Calculated properties

HSE06 gives a Si dangling bond (backed by two C and one N) with As in place of the Si near the interface of nitrided SiO2 on 4H-SiC(11-20) (0.7 Å into the 4H-SiC from interface 2) (remark: one site in one model; shallow levels aren't counted) a thermodynamically stable charge state over the entire 4H-SiC band gap of 0.00 e.